DFT results

TASK predicts that interstitial N near the interface of SiO2 on Si3N4 (3.1 Å into the amorphous Si3N4 from interface 1, bonded to 1 N + 2 Si at charge +1, bonded to 3 Si at charge -3) (remark: one site in one model; shallow levels aren't counted) has a stable charge state at the VBM of amorphous Si₃N₄ of 1 e and a stable charge q with the Fermi energy at the amorphous Si₃N₄ conduction-band edge of -3 e.